Simulation summary

Ti3NiAl6 (Amm2); MEAM (force field) (remark: doubtful: the cell and its end members may not have kept one structure); energy of mixing ΔE_mix (reference states: Ti2Al3 and Ni2Al3, both in space group I4/mmm) 21.65 meV per atom